DFT results

- Cu in Fm-3m, cleavage through a sheet of interstitial He in the (100) plane, 3.92 He per nm² or 1 per 4 primitive cells of the plane, neutral cell, cut between atomic planes 1.79 Å apart, with He on the relaxed surface after cleaving: DFT-r2SCAN Bader charge on He 0.00 e, shortest He-Cu interatomic distance 4.086 Å